DFT results

r2SCAN+rVV10 run on the Wulff shape of α (corundum, R-3c) Ga2O3, bare, built from the faces (0001), (01-12), (10-10), (11-20) (remark: not checked against measurements) finished: fraction of the total facet area that is (11-20) = 25 %, fraction of the total facet area that is (0001) = 26 %, fraction of the total facet area that is (01-12) = 39 %, fraction of the total facet area that is (10-10) = 11 %